Task: estimate the r2SCAN result for intermetallic CuAg2In2 in C2/c.
Answer: 3d orbital population per Cu atom (occupied states) 9.8, occupied Cu 3d band center relative to the Fermi level -3.09 eV, 4d orbital population per Ag atom (occupied states) 9.8, occupied Ag 4d band center relative to the Fermi level -5.29 eV, 5s orbital population per In atom (occupied states) 1.3 and occupied In 5s band center relative to the Fermi level -5.67 eV

Q: What does r2SCAN give for intermetallic Ca2Ni3PdSn4 in P-4m2?
A: The 5p orbital population per Sn atom (occupied states) is 3.1 and the occupied Sn 5p band center relative to the Fermi level is -2.95 eV.

Task: estimate the r²SCAN+rVV10 result for the rubidium potassium indium chloride RbKIn2Cl4 in P2/m.
Answer: 4p orbital population per Rb atom (occupied states) 6.0, band center ε_4p − E_VBM of occupied Rb states -9.89 eV, 3p orbital population per K atom (occupied states) 6.0, band center ε_3p − E_VBM of occupied K states -12.74 eV, 5s orbital population per In atom (occupied states) 1.9 and band center ε_5s − E_VBM of occupied In states -2.13 eV

Q: What does r2SCAN give for Nb5Ga2As in I4/mcm?
A: The 4d orbital population per Nb atom (occupied states) is 4.3, the occupied Nb 4d band center relative to the Fermi level is -2.19 eV, the 4s orbital population per Ga atom (occupied states) is 1.0, the occupied Ga 4s band center relative to the Fermi level is -7.30 eV, the 4p orbital population per Ga atom (occupied states) is 2.3 and the occupied Ga 4p band center relative to the Fermi level is -3.00 eV.

Q: What does r2SCAN give for the titanium palladium germanide Ti6PdGe2 in P-62m?
A: The 4p orbital population per Ge atom (occupied states) is 3.2 and the occupied Ge 4p band center relative to the Fermi level is -3.06 eV.

Q: What does r2SCAN give for the titanium tantalum gold carbide Ti2TaAuC in P4/mmm?
A: The 2p orbital population per C atom (occupied states) is 3.4 and the occupied C 2p band center relative to the Fermi level is -4.08 eV.

Task: estimate the r2SCAN result for Y2Ir4AlSi3 in P-4m2.
Answer: 3p orbital population per Si atom (occupied states) 2.8 and occupied Si 3p band center relative to the Fermi level -4.36 eV

Task: estimate the r2SCAN result for Ba2ZnMoO6 in Fm-3m.
Answer: 2p orbital population per O atom (occupied states) 5.1 and band center ε_2p − E_VBM of occupied O states -1.97 eV

Task: estimate the r²SCAN+U result for the plutonium hafnium fluoride PuHfF7 in P21.
Answer: 2p orbital population per F atom (occupied states) 5.5 and band center ε_2p − E_VBM of occupied F states -5.55 eV

Task: estimate the r2SCAN result for intermetallic Hf4InAl in C2/m.
Answer: 5d orbital population per Hf atom (occupied states) 3.1, occupied Hf 5d band center relative to the Fermi level -1.53 eV, 5s orbital population per In atom (occupied states) 1.0, occupied In 5s band center relative to the Fermi level -6.30 eV, 5p orbital population per In atom (occupied states) 2.3 and occupied In 5p band center relative to the Fermi level -2.75 eV

Task: estimate the r²SCAN+rVV10 result for the yttrium telluride Y5Te8 in C2/m.
Answer: 4d orbital population per Y atom (occupied states) 1.9, 5s orbital population per Te atom (occupied states) 1.7, occupied Te 5s band center relative to the Fermi level -10.07 eV, 5p orbital population per Te atom (occupied states) 4.5 and occupied Te 5p band center relative to the Fermi level -1.59 eV

Task: estimate the r²SCAN+rVV10 result for Ba5Sb3F in I4/mcm.
Answer: 2p orbital population per F atom (occupied states) 5.6 and band center ε_2p − E_VBM of occupied F states -6.68 eV

Q: What does r²SCAN+rVV10 give for Sr2PtSbN in P4/mmm?
A: The 2p orbital population per N atom (occupied states) is 4.3 and the occupied N 2p band center relative to the Fermi level is -4.69 eV.

Task: estimate the r²SCAN+rVV10 result for C2H8N8O6 in P-1.
Answer: 2p orbital population per C atom (occupied states) 2.1, band center ε_2p − E_VBM of occupied C states -5.58 eV, 1s orbital population per H atom (occupied states) 0.4, band center ε_1s − E_VBM of occupied H states -8.06 eV, 2p orbital population per O atom (occupied states) 4.5 and band center ε_2p − E_VBM of occupied O states -4.04 eV

Task: estimate the r²SCAN+rVV10 result for the cesium potassium cerium sulfide CsKCeS3 in C2/c.
Answer: 5p orbital population per Cs atom (occupied states) 6.0, band center ε_5p − E_VBM of occupied Cs states -7.45 eV, 3p orbital population per K atom (occupied states) 6.0, band center ε_3p − E_VBM of occupied K states -12.63 eV, 5d orbital population per Ce atom (occupied states) 2.2 and 4f orbital population per Ce atom (occupied states) 1.0

Task: estimate the r2SCAN result for PbBi2O6 in P42/mnm.
Answer: 6s orbital population per Pb atom (occupied states) 1.0, occupied Pb 6s band center relative to the Fermi level -8.09 eV, 6p orbital population per Pb atom (occupied states) 0.9, occupied Pb 6p band center relative to the Fermi level -4.61 eV, 6s orbital population per Bi atom (occupied states) 1.4 and occupied Bi 6s band center relative to the Fermi level -9.25 eV